Computed values

Compound & Space group & Case & Functional & Remark & Result \\
\hline
Ir$_{2}$B$_{3}$(10-10) surface & P6$_{3}$/mmc, hexagonal & 8.0 Å film & HSE12 & - & theoretical band-gap energy 0.00 eV \\
AgAlTeSe & I2$_{1}$2$_{1}$2$_{1}$, orthorhombic & - & HSE & - & theoretical band-gap energy 1.65 eV \\
SrAg$_{2}$SeTe & P3m1, trigonal & neutral selenium antisite on the silver site (next to 3 Ag, 3 Se and 1 Te), 30-atom cell & DFT-LDA & doubtful & total spin magnetic moment of the cell 0.001 Bohr magnetons; max. atomic spin moment m$_{s}$ 0.000 Bohr magnetons \\
Pb$_{3}$S$_{2}$Se & P4/mmm, tetragonal & tin at the lead position (next to 5 S and 1 Se), 1 in 12 & r²SCAN & - & mean dopant-site bond length (CN = 6) 3.031 Å \\
MgZrN2 & I41/amd & (110) surface, 4.7 Å film & HISS & - & theoretical lowest direct band-gap energy E$_{dir}$ 1.643 eV \\
Mn$_{2}$Ge & P6$_{3}$/mmc, hexagonal & silicon at the germanium position, 1 in 12 & MACE-MPA-0 (machine-learned potential) & - & substitution energy -0.65 eV \\
InCu$_{3}$O$_{2}$(110) surface & Cmce, orthorhombic & 4.6 Å film & HSE & - & VBM depth below vacuum 5.22 eV \\
CoS$_{2}$O$_{6}$F$_{2}$ & P-3, trigonal & - & HSE & - & max. atomic spin moment m$_{s}$ 2.768 Bohr magnetons \\
Ca2CrNbO6 & P21/c & - & GGA-PBEsol & not the ground state & bulk modulus B 182 GPa \\
TiSn$_{2}$PtS$_{8}$ & P2/m, monoclinic & neutral sulfur antisite on the tin site (site 1 of 2), 24-atom cell & rVV10 & - & DOS within ~0.4 eV of E$_{F}$ 0.224 states/eV per atom \\
BaPdIn & C2/m & - & OFR2 & - & DOS within ~0.2 eV of E$_{F}$ 0.669 states/eV per atom \\
PbHfO$_{3}$(110) surface & C2/m, monoclinic & 7.5 Å film & rev-vdW-DF2 & - & electron affinity χ 2.40 eV \\
FeZrBr$_{6}$ & C2/m, monoclinic & tellurium at the bromine position (site 2 of 2), 1 in 24 & HSE & doubtful: the run may have ended in a false, metastable or unconverged electronic or spin state & max. atomic spin moment m$_{s}$ 3.639 Bohr magnetons \\
HfNiAl$_{5}$ & P4/mmm, tetragonal & titanium at the hafnium position, 1 in 4 & optB88-vdW & doubtful: it includes the strain energy of another functional's geometry & substitution energy 0.06 eV \\
HfNb$_{2}$TiO$_{8}$ & Cmm2, orthorhombic & - & r²SCAN & - & unit-cell edge length a 6.734 Å; b 6.760 Å; lattice parameter c 6.203 Å \\
Co$_{2}$Pd$_{2}$Ni & I4mm, tetragonal & - & EAM (force field) & - & shear modulus (VRH average) 54.88 GPa; isotropic Young's modulus in the Voigt–Reuss–Hill (VRH) scheme 148.9 GPa; C$_{11}$ 263.2 GPa; C$_{12}$ 109.2 GPa; C$_{13}$ 156.4 GPa; C$_{33}$ 190.9 GPa \\
InCrO3 & Pnma & (100) surface, 8.0 Å film & HSE & not the ground state & theoretical band-gap energy 2.08 eV \\
InGaSe$_{3}$ & Cmc2$_{1}$, orthorhombic & 2D sheet, 2 layers & r²SCAN+D3(BJ) & - & VBM depth below vacuum 6.45 eV \\
TaW$_{3}$S$_{4}$Se$_{4}$ & Pmm2, orthorhombic & antimony at the selenium position (next to 3 W), 1 in 8 & rev-vdW-DF2 & - & DOS within ~0.4 eV of E$_{F}$ 0.474 states/eV per atom \\
In$_{2}$BiTe & Cmcm, orthorhombic & - & r²SCAN & - & cell volume per atom 33.2 Å3/atom \\
Cs2BiF6 & P-3m1 & (10-10) surface, 5.6 Å film & r²SCAN+SOC & - & work function φ 4.89 eV \\
Pt$_{8}$Sb & I4/mmm, tetragonal & neutral antimony antisite on the platinum site (next to 11 Pt and 1 Sb), 27-atom cell, Sb-rich & r²SCAN & - & formation energy -0.31 eV \\
TiCrC & R3m, rhombohedral & neutral carbon-site vacancy, 36-atom cell & r²SCAN+rVV10 & - & DOS within ~0.4 eV of E$_{F}$ 0.772 states/eV per atom \\
MgBeGe$_{2}$P$_{4}$ & C2, monoclinic & - & HSE & - & theoretical band-gap energy 1.97 eV \\
Co3CeB2 & P6/mmm & neutral cerium vacancy (V_Ce), 36-atom cell, from the pure elements & MACE-MPA-0 (machine-learned potential) & doubtful & formation energy 2.69 eV \\
Ni$_{5}$Si$_{2}$ & P2/m, monoclinic & - & r²SCAN & - & unit-cell edge length a 5.655 Å; b 4.867 Å; lattice parameter c 6.190 Å \\
HfNbMo$_{2}$N$_{4}$ & P3m1, trigonal & neutral niobium antisite on the hafnium site, 32-atom cell & GGA-PBEsol & - & DOS within ~0.4 eV of E$_{F}$ 0.472 states/eV per atom \\
Sc$_{6}$MnAs$_{2}$ & - & (10-10) slab, about 12 Å thick (on the ordered crystal's own axes), with Hf for the outermost Sc & HSE03 & - & net magnetic moment μ 0.18 μ_B/atom \\
Y$_{8}$Sb$_{3}$Te$_{4}$ & C2/m, monoclinic & sulfur at the tellurium position (site 3 of 3), 1 in 8 & r²SCAN+SOC & - & DOS within ~0.4 eV of E$_{F}$ 0.453 states/eV per atom \\
Ba2Rh & P42/mnm & (100) surface, 10.7 Å film & r²SCAN & - & mean NN distance 2.929 Å; extent of the slab's atomic coordinates along the surface normal 8.582 Å; min. internuclear distance 2.871 Å \\
Sc3InAl2N6 & C2/m & neutral In-on-Sc antisite (site 2 of 2), 36-atom cell, from the pure elements & GGA-PBEsol & - & formation energy 4.83 eV \\
Au6CuIn2 & P42/mnm & (001) surface, 8.0 Å film & optB88-vdW & - & work function φ 4.87 eV \\